The reaction In(CH3)3(g) → In(CH3)2* + CH3* (dissociative adsorption; In(CH3)2 goes to the N atom and CH3 to the Al atom) at two top atoms that face each other across a trough (bare Al and bare N) on clean AlN (10-10) facet (1.23 nm² cell) was studied in r2SCAN+rVV10, where its zero-point vibrational energy (ZPVE) correction to the adsorption energy of the reactant before it reacts equals 0.00 eV and its change in the product's energy relative to the separated reactants on including ZPE equals -0.01 eV.